{"formula": "Y7Fe4C9", "sg": "C2/m", "xc": "r2SCAN", "ħω_p [eV]": 1.47, "Fermi velocity v_F (rms) [×10⁵ m/s]": 2.92, "ρ_0λ product [×10⁻¹⁶ Ω m²]": 69.8, "smallest intraband plasma frequency [eV]": 0.77, "largest principal plasma frequency [eV]": 2.13, "electrical resistivity times electron mean free path (ρ·λ) for transport along the best axis [×10⁻¹⁶ Ω m²]": 35.4}
{"formula": "CdZnF5", "sg": "C2/c", "xc": "HSE06", "calculated VBM–CBM gap [eV]": 0.46}
{"formula": "MgMn2B6", "sg": "Immm", "xc": "r2SCAN", "44 component of the elastic stiffness tensor in Voigt notation [GPa]": 164, "55 component of the elastic stiffness tensor in Voigt notation [GPa]": 146, "66 component of the elastic stiffness tensor in Voigt notation [GPa]": 141}
{"formula": "BiIn2Te4", "sg": "P4/nnc", "xc": "r2SCAN+rVV10", "effective mass of holes in the a–b plane [m_0]": 0.37, "c-axis hole effective mass [m_0]": 2.6}
{"formula": "ScPd2Cu", "sg": "P4/mmm", "xc": "r2SCAN", "interband imaginary permittivity ε″ at 0.5 eV": 5.2, "interband imaginary permittivity ε″ at 0.75 eV": 15, "interband imaginary permittivity ε″ at 1 eV": 26, "interband imaginary permittivity ε″ at 1.25 eV": 36, "interband imaginary permittivity ε″ at 1.5 eV": 38, "interband imaginary permittivity ε″ at 2 eV": 32}
{"formula": "FeNi15Ge4", "sg": "P4/mmm", "xc": "r2SCAN", "Fe 3d partial density of states at the Fermi level per eV per Fe atom": 0.091, "Ni 3d partial density of states at the Fermi level per eV per Ni atom": 0.56, "Ge 4s partial density of states at the Fermi level per eV per Ge atom": 0.010, "Ge 4p partial density of states at the Fermi level per eV per Ge atom": 0.086}
{"formula": "Ni4Ir3", "sg": "I4/mmm", "xc": "r2SCAN", "electronic density of states N(E_F) with SO coupling [per eV per atom]": 1.13, "cohesive energy including spin-orbit coupling [eV/atom]": 5.30}
{"formula": "La2MgPt3Zn4", "sg": "P-4m2", "xc": "r2SCAN", "⟨q_Bader⟩(La) [e]": 1.59, "⟨q_Bader⟩(Mg) [e]": 1.52, "⟨q_Bader⟩(Pt) [e]": -1.52, "⟨q_Bader⟩(Zn) [e]": -0.04}